DFT results

According to dielectric-dependent range-separated hybrid r²SCAN, a single-atom Pd adsorbate on free-standing penta-PdS₂ monolayer has a lowest-energy charge state for a mid-gap Fermi level of 0.00 e, a most positive stable charge state of 1 e and a lower end of the range of stable charges of -1 e.